DD-RSH-CAM gives a $\mathrm{B_{In}}$ center in ordered In$_{0.125}$Al$_{0.875}$N in Cm, No. 8 (ordered alloy) a nearest-neighbour distance d$_{NN}$ of B (neighbour: N), charge +1 of 1.53 angstrom and a B dopant offset from the lattice site at q = +1 of 0.52 angstrom.